With SevenNet-l3i5 (machine-learned potential), we obtain for Sr<sub>2</sub>ZrHfO<sub>6</sub> (P4mm, No. 99) an elastic Debye temperature of 445.3 K. With PBE, we obtain for fcc nickel an elastic Debye temperature of 482.9 K. Experiment gives Ni (Fm-3m) a Debye temperature of 375 K (fcc). With PBE+D3(BJ), we obtain for In3P2As (I-4m2) an elastic Debye temperature of 271.0 K. With PBEsol, we obtain for ordered Hg<sub>0.5</sub>Mg<sub>0.5</sub>S (P6<sub>3</sub>mc, No. 186) an elastic Debye temperature of 209.7 K. Calculations on wurtzite BP (P63mc) with r2SCAN yield an elastic Debye temperature of 1100 K. In experiments on BP (F-43m), the Debye temperature is 985 K. Calculations on InCo (Pm-3m, No. 221) with PBEsol yield an elastic Debye temperature of 322.8 K. Calculations on alpha-titanium with r2SCAN yield an elastic Debye temperature of 449.1 K. As measured, Ti (P63/mmc) has a Debye temperature of 420 K (low-temperature value). Calculations on Y<sub>2</sub>InAlN<sub>4</sub> (P2/m, No. 10) with PBEsol yield an elastic Debye temperature of 543.9 K. Calculations on NaCl-type gallium phosphide with GFN1-xTB (tight binding) yield an elastic Debye temperature of 356.0 K. In the lab, GaP (zincblende, F-43m) shows a Debye temperature of 460 K (0 K). Calculations on fcc gold with PBEsol yield an elastic Debye temperature of 146.2 K. As measured, Au (Fm-3m) has a Debye temperature of 165 K (fcc, 0 K, calorimetric). With PBE, we obtain for rock salt indium nitride (Fm-3m, No. 225) an elastic Debye temperature of 479.1 K. In the lab, InN (wurtzite, P63mc) shows a Debye temperature of 660 K (calorimetric, calorimetry). Calculations on ScLaAl2O6 (P-3m1) with PBE yield an elastic Debye temperature of 558.4 K. Calculations on Hf2N2Se (P-3m1) with r2SCAN yield an elastic Debye temperature of 397.1 K. Calculations on AlGa2N3 (Imm2) (at 8 GPa) with r2SCAN yield an elastic Debye temperature of 704.1 K. With SevenNet-0 (machine-learned potential), we obtain for hcp tin (P6<sub>3</sub>/mmc, No. 194) an elastic Debye temperature of 73.74 K. In the lab, Sn (β, white, I41/amd) shows a Debye temperature of 196 K (0 K). Calculations on Ga3InAs3Sb (Cm) with PET-OMat-S+D3(BJ) (machine-learned potential) yield an elastic Debye temperature of 272.2 K. Calculations on In<sub>3</sub>GaNAs<sub>3</sub> (Pmm2, No. 25) with PBEsol yield an elastic Debye temperature of 257.9 K. With PBE, we obtain for In2GaSb3 (Imm2) an elastic Debye temperature of 205.2 K. With PBE, we obtain for SnSiO4 (Cmmm) (on the lattice of SnGeO4) an elastic Debye temperature of 613.5 K. With PET-OMat-S (machine-learned potential), we obtain for GaAlNP (Pmc2<sub>1</sub>, No. 26) an elastic Debye temperature of 564.2 K. Calculations on GdLuO<sub>3</sub> (P3m1, No. 156) with PBE yield an elastic Debye temperature of 275.9 K. Calculations on In<sub>2</sub>Ga<sub>3</sub>As<sub>2</sub>Sb<sub>3</sub> (Cm, No. 8) with PET-OMat-S (machine-learned potential) yield an elastic Debye temperature of 233.8 K. With LDA, we obtain for Li2SeO3 (Cc) an elastic Debye temperature of 428.9 K. Calculations on Ga<sub>5</sub>AlN<sub>5</sub>As (Cm, No. 8) with SevenNet-l3i5 (machine-learned potential) yield an elastic Debye temperature of 468.3 K.